Calculated properties

At the r2SCAN meta-GGA level, an O atom (bonded to 1 In and 3 Zn; 3.86 Å from the defect) at an O vacancy holding one H (charge +1; as H on metal; the missing O was bonded to 1 Ga and 3 Zn; nearest metals Ga at 1.9 Å, Zn at 2.1 Å, Zn at 2.7 Å, Zn at 3.3 Å and Zn at 3.4 Å) in amorphous InGaZnO4 of low density (5.53 g/cm³) (remark: not checked against measurements; a learned potential made the glass; without the cell's charged background, about 0.2 eV higher per unit of positive charge; with the core hole its sign may differ) shows an initial-state O 1s binding-energy shift (relative to its element's mean in the defect-free film) of 0.46 eV and an initial-state O 1s binding-energy shift (relative to the same atom without the defect) of 0.05 eV.